DFT results

According to DD-r2SCAN, a substitutional technetium impurity at the gallium site in GaAs (most favourable atomic arrangement for each defect charge) has an Ω_rel for q = +1 with E_F at the valence-band maximum of 1.0 Å^3, a relaxation volume for q = +1, E_F at the CBM of 19.2 Å^3, a strain derivative of the defect formation energy, dE_f/dε, for biaxial tension in the (001) plane, q = +1, E_F at the VBM of -5 meV/% and a dE^f/dε under [110] uniaxial tension, charge state +1, E_F = E_V of -3 meV/%. According to HSE06, a Ca atom occupying an Al lattice site next to a Mg atom occupying an Al lattice site (Ca_Al–Mg_Al) in w-AlN (minimum-energy configuration at every charge state) (remark: the spin is unsure; not checked against measurements) has an Ω_rel for q = +1 with E_F at the valence-band maximum of 17.0 Å^3, a relaxation volume for q = +1, E_F at the CBM of 24.0 Å^3, a strain derivative of the defect formation energy, dE_f/dε, for biaxial tension in the (001) plane, q = +1, E_F at the VBM of -317 meV/% and a dE^f/dε under [100] uniaxial tension, charge state +1, E_F = E_V of -113 meV/%. According to r2SCAN, O at an interstitial site next to the Ti vacancy (O_i–V_Ti) in TiSi (Pnma) has a relaxation volume in a 192-site supercell of 2.0 Å^3, a d_min(defect–Si) of 1.76 Å, a distance from the O defect atom to the center of the vacant site of 1.65 Å and a QTAIM charge of the O defect atom of -1.49 e. According to r2SCAN, interstitial Cl in CoSi (P213) (most stable site, Cl next to 2 Co and 2 Si, host Si displaced off the lattice sites) (remark: rough, from a coarse k-mesh) has a V_rel of 24.3 Å^3. According to r2SCAN, a substitutional Fe dopant (Fe_Ge) in diamond-cubic Ge (minimum-energy configuration at every charge state) has an Ω_rel for q = -2 with E_F at the valence-band maximum of 1.6 Å^3, a relaxation volume for q = -2, E_F at the CBM of -13.3 Å^3, a min. slope of formation energy vs. (001) biaxial tensile strain across orientational variants of the defect, q = -2, E_F = VBM of -19 meV/%, a max. slope of formation energy vs. (001) biaxial tensile strain across orientational variants of the defect, q = -2, E_F = VBM of 10 meV/%, a dE_f/dε for uniaxial stress ∥ [110] (ε > 0 in tension, q = -2, E_F = E_VBM, min. over orientations) of -9 meV/% and a strain coefficient of the formation energy (tension positive) for uniaxial loading along [110] with free lateral relaxation, most positive over orientations, charge -2, Fermi level at E_V of 5 meV/%. At the DD-r2SCAN level, a Sc atom occupying a Hf lattice site next to the O vacancy (Sc_Hf–V_O) in HfO2 (Pca21) (minimum-energy configuration at every charge state) (remark: not checked against measurements) shows an Ω_rel for q = -1 with E_F at the valence-band maximum of -1.2 Å^3, a relaxation volume for q = -1, E_F at the CBM of -3.1 Å^3, a strain derivative of the defect formation energy, dE_f/dε, for biaxial tension in the (001) plane, q = -1, E_F at the VBM of 7 meV/% and a dE^f/dε under [100] uniaxial tension, charge state -1, E_F = E_V of 26 meV/%. According to HSE06, Al on Zr's site next to Ga on Zr's site in monoclinic ZrO2 (P21/c) (in its lowest form at each charge) (remark: not checked against measurements) has an Ω_rel for q = -2 with E_F at the valence-band maximum of -5.1 Å^3, a relaxation volume for q = -2, E_F at the CBM of -3.9 Å^3, a strain derivative of the defect formation energy, dE_f/dε, for biaxial tension in the (001) plane, q = -2, E_F at the VBM of 169 meV/% and a dE^f/dε under [100] uniaxial tension, charge state -2, E_F = E_V of -19 meV/%. At the HSE06 level, Mn at an interstitial site (Mn_i) in MgO (Fm-3m) (in the most stable geometry along its diffusion pathway) (remark: a rival form or path lies close; not checked against measurements) shows an Ω_rel for q = +2 with E_F at the valence-band maximum of 27.6 Å^3 and a relaxation volume for q = +2, E_F at the CBM of 48.3 Å^3. According to DD-r2SCAN, N on O's site next to Ti on Hf's site in HfZrO4 (Pc) (an ordered alloy, in its lowest form at each charge) (remark: not checked against measurements) has an Ω_rel for q = +1 with E_F at the valence-band maximum of -1.2 Å^3, a relaxation volume for q = +1, E_F at the CBM of 0.9 Å^3, a strain derivative of the defect formation energy, dE_f/dε, for biaxial tension in the (001) plane, q = +1, E_F at the VBM of 68 meV/% and a dE^f/dε under [100] uniaxial tension, charge state +1, E_F = E_V of 52 meV/%. According to HSE06, a C atom occupying an Al lattice site next to a Ga atom occupying an Al lattice site (C_Al–Ga_Al) in sapphire (Al2O3) (minimum-energy configuration at every charge state) (remark: not checked against measurements) has an Ω_rel for q = +3 with E_F at the valence-band maximum of 8.9 Å^3 and a relaxation volume for q = +3, E_F at the CBM of 33.6 Å^3. At the r2SCAN level, a Ge atom occupying a Ga lattice site next to a Zn atom occupying a Ga lattice site (Ge_Ga–Zn_Ga) in β-Ga2O3 (C2/m) (minimum-energy configuration at every charge state) (remark: not checked against measurements) shows an Ω_rel at q = 0 of 1.4 Å^3, a strain derivative of the formation energy in charge state 0 under tensile biaxial strain in the (001) plane of -23 meV/% and a strain coefficient of the formation energy for uniaxial stress along [100], tension positive, charge state q = 0 of -8 meV/%. According to HSE06, a C-on-Si antisite defect next to a C-on-Si antisite defect (C_Si–C_Si) in 4H-SiC (minimum-energy configuration at every charge state) (remark: not checked against measurements) has an Ω_rel for q = +1 with E_F at the valence-band maximum of -15.7 Å^3, a relaxation volume for q = +1, E_F at the CBM of -15.3 Å^3, a strain derivative of the defect formation energy, dE_f/dε, for biaxial tension in the (001) plane, q = +1, E_F at the VBM of 321 meV/%, a dE_f/dε for uniaxial stress ∥ [100] (ε > 0 in tension, q = +1, E_F = E_VBM, min. over orientations) of 62 meV/% and a strain coefficient of the formation energy (tension positive) for uniaxial loading along [100] with free lateral relaxation, most positive over orientations, charge +1, Fermi level at E_V of 209 meV/%. According to r2SCAN, a substitutional In dopant next to a substitutional Te dopant (In_Si–Te_Si) in diamond cubic Si (Fd-3m) (minimum-energy configuration at every charge state) has an Ω_rel for q = +1 with E_F at the valence-band maximum of 24.4 Å^3, a relaxation volume for q = +1, E_F at the CBM of 21.5 Å^3, a strain derivative of the defect formation energy, dE_f/dε, for biaxial tension in the (001) plane, q = +1, E_F at the VBM of -186 meV/%, a dE_f/dε for uniaxial stress ∥ [110] (ε > 0 in tension, q = +1, E_F = E_VBM, min. over orientations) of -94 meV/% and a strain coefficient of the formation energy (tension positive) for uniaxial loading along [110] with free lateral relaxation, most positive over orientations, charge +1, Fermi level at E_V of -80 meV/%. According to HSE06, interstitial B in Si2N2O (Cmc21) (in the lowest form on its migration path) (remark: a rival form or path lies close; not checked against measurements) has an Ω_rel for q = +3 with E_F at the valence-band maximum of -5.5 Å^3 and a relaxation volume for q = +3, E_F at the CBM of 22.3 Å^3. According to DD-r2SCAN, Ta on Sn's site next to a vacancy of Sn in rutile SnO2 (P42/mnm) (in its lowest form at each charge) (remark: not checked against measurements) has an Ω_rel for q = -2 with E_F at the valence-band maximum of 6.3 Å^3 and a relaxation volume for q = -2, E_F at the CBM of -10.9 Å^3. According to r2SCAN, S at an interstitial site (S_i) in zinc-blende BAs (in the most stable geometry along its diffusion pathway) (remark: not checked against measurements) has an Ω_rel at q = 0 of 23.1 Å^3. At the DD-r2SCAN level, a N atom occupying an O lattice site next to the O vacancy (N_O–V_O) in cubic Sc2O3 (minimum-energy configuration at every charge state) (remark: not checked against measurements) shows an Ω_rel for q = -1 with E_F at the valence-band maximum of 3.3 Å^3, a relaxation volume for q = -1, E_F at the CBM of 2.0 Å^3, a min. slope of formation energy vs. (001) biaxial tensile strain across orientational variants of the defect, q = -1, E_F = VBM of -55 meV/%, a max. slope of formation energy vs. (001) biaxial tensile strain across orientational variants of the defect, q = -1, E_F = VBM of -33 meV/%, a dE_f/dε for uniaxial stress ∥ [110] (ε > 0 in tension, q = -1, E_F = E_VBM, min. over orientations) of -30 meV/% and a strain coefficient of the formation energy (tension positive) for uniaxial loading along [110] with free lateral relaxation, most positive over orientations, charge -1, Fermi level at E_V of -8 meV/%. At the HSE06 level, N on O's site next to N on O's site in rutile GeO2 (P42/mnm) (in its lowest form at each charge) (remark: not checked against measurements) shows an Ω_rel at q = 0 of 4.3 Å^3. At the HSE06 level, Na on Zn's site next to S on O's site in wurtzite ZnO (P63mc) (in its lowest form at each charge) (remark: not checked against measurements) shows an Ω_rel for q = +3 with E_F at the valence-band maximum of 28.3 Å^3, a relaxation volume for q = +3, E_F at the CBM of 36.1 Å^3, a strain derivative of the defect formation energy, dE_f/dε, for biaxial tension in the (001) plane, q = +3, E_F at the VBM of -222 meV/%, a dE_f/dε for uniaxial stress ∥ [100] (ε > 0 in tension, q = +3, E_F = E_VBM, min. over orientations) of -74 meV/% and a strain coefficient of the formation energy (tension positive) for uniaxial loading along [100] with free lateral relaxation, most positive over orientations, charge +3, Fermi level at E_V of -39 meV/%. At the r2SCAN level, a S atom occupying a N lattice site next to a S atom occupying a N lattice site (S_N–S_N) in BN (F-43m) (minimum-energy configuration at every charge state) (remark: not checked against measurements) shows an Ω_rel at q = 0 of 21.8 Å^3, a min. slope of formation energy vs. (001) biaxial tensile strain across orientational variants of the defect, charge 0 of -879 meV/%, a max. slope of formation energy vs. (001) biaxial tensile strain across orientational variants of the defect, charge 0 of -808 meV/%, a lowest slope of formation energy vs. tensile strain among defect orientations, uniaxial stress along [110], charge 0 of -457 meV/% and a maximum ∂E_form/∂ε over orientations, uniaxial tension along [110] with lateral relaxation, charge state 0 of -360 meV/%. At the DD-r2SCAN level, a Be atom occupying a Ga lattice site (Be_Ga) in zinc-blende GaP (minimum-energy configuration at every charge state) (remark: not checked against measurements) shows an Ω_rel for q = -1 with E_F at the valence-band maximum of -10.9 Å^3, a relaxation volume for q = -1, E_F at the CBM of -8.1 Å^3, a strain derivative of the defect formation energy, dE_f/dε, for biaxial tension in the (001) plane, q = -1, E_F at the VBM of 71 meV/% and a dE^f/dε under [110] uniaxial tension, charge state -1, E_F = E_V of 35 meV/%. According to r2SCAN, migration of the N interstitial in NbAl3 (I4/mmm) (at the highest-energy saddle point for 3D diffusion, N coordinated by 3 Al and 1 Nb) (remark: rough, from a coarse k-mesh) has a V_rel of 11.4 Å^3. According to r2SCAN, C trapped at a vacancy of Ru in RuTi (Pm-3m) (C next to 1 Ru and 4 Ti) (remark: rough, from a coarse k-mesh) has a V_rel of 1.2 Å^3. According to r2SCAN, migration of the P interstitial in RhSi (Pnma) (in its equilibrium configuration P kicks out a host Si and occupies its site, at the rate-limiting transition state for 3D diffusion, P coordinated by 4 Si and 6 Rh, host Si displaced off-lattice) (remark: rough, from a coarse k-mesh) has a V_rel of 15.5 Å^3.